Calculated properties

r²SCAN with HSE06 band edges gives nitrogen substituting for oxygen in In3GaO6 (Ia-3) an emission width at 300 K (hole capture at charge -1) of 0.53 eV.
r2SCAN meta-GGA predicts that a neutral N vacancy in Ti3VN4 (Pm-3m) (site 3d at 0.5 0 0, N-rich) has a unrelaxed formation energy of 3.17 eV and a change of net moment of 0.0 μB.
r2SCAN meta-GGA predicts that the (0001) surface of α-Ga2O3 (R-3c) (ending in Ga over 3 O, from the bulk band edges) has an electron affinity of 3.48 eV. When Ga2O3 (β) is measured, the electron affinity is 4 eV (bulk).
r2SCAN meta-GGA gives the (001) facet of CdZnSi2As4 (I-4) (top layer a half layer of As, then ZnSi, from the bulk band edges) an electron affinity of 4.19 eV.
r2SCAN meta-GGA gives the (010) facet of ZnVSF5 (P-1) (top layer F (out of 3 F), then S) a work function of 5.75 eV.
r²SCAN+rVV10 with HSE06 band edges predicts that molybdenum substituting for vanadium in sulvanite-type copper vanadium telluride (growth conditions most conducive to defect formation) (remark: further charges may be stable) has a formation energy with Fermi level in mid gap of 0.25 eV.
r²SCAN+rVV10 predicts that 1T-SnSe2 (P-3m1) has an energy above hull of 0.0 meV/atom, a cohesive energy of 3.40 eV/atom, a density of 5.82 g/cm³ and a formation energy with spin-orbit coupling of -0.439 eV/atom. Experimentally, it has a cohesive energy of 3.03 eV per atom (heats of formation), a density of 6.01 g/cm³ (trigonal) and a formation enthalpy of -124.7 kJ/mol (298 K).
r2SCAN meta-GGA predicts that the (10-1) facet of Sr2RhSbO6 (P2_1/c) (top layer 2 O, then O) has a filled surface states above valence top of 0.12 eV, an empty surface states below conduction bottom of 0.33 eV and a tensile surface stress averaged over directions of 0.8 N/m.
HSE06 hybrid DFT gives O on F's site in Mg2(SeO3)F2 (Pnma) a transition level above valence band (+1/0) of 1.88 eV, a transition level below conduction band (+1/0) of 4.93 eV, a transition level above valence band (0/-1) of 2.63 eV and a transition level below conduction band (0/-1) of 4.17 eV.
DD-RSH-CAM predicts that Li on Sr's site in Sr2Sb2O2Se3 (C2/m) (remark: By its imaginary polar vibration the perfect crystal would distort at 0 K, and these numbers are for the undistorted form) has a transition level above valence band (0/-1) of 0.00 eV and a transition level below conduction band (0/-1) of 1.23 eV.
r2SCAN meta-GGA gives the (10-10) facet of Sc2In (P6_3/mmc) (top layer a half layer of Sc, then ScIn) a surface energy of 1.37 J/m².
r²SCAN+rVV10 gives the (100) facet of Ag2SiTe3 (P2_1/c) (top layer AgTe, then Ag, from the bulk band edges) an electron affinity of 4.33 eV.